formula	space group	case	functional	remark	result
YFeF6	C2/m	(100) surface, 13.1 Å film	hybrid DFT (HSE06)	-	largest spin moment on one atom 4.359 μB
TaMo3Se4Te4	P1, No. 1	neutral interstitial Te (Te_i), 24 atoms per supercell	HSE03	doubtful: the cells may differ in a second way, such as a distortion that only some of them made, so their differences needn't come from the stated change	density of states within about 0.4 eV of the Fermi level 0.194 states/eV per atom
Sc3Pd2Al3Si	P31m, No. 157	neutral Pd antisite on the Sc site (Pd_Sc), 54-atom cell, chemical potentials of the pure elements	r2SCAN-L	doubtful: it includes the strain energy of another functional's geometry	defect formation energy 0.72 eV
Cu2FeGeSe4	Fmm2, No. 42	Al-on-Ge substitution (Al_Ge), 1/4 substitution	HSE12s	-	net spin moment of the cell 0.041 μB; largest spin moment on one atom 3.551 μB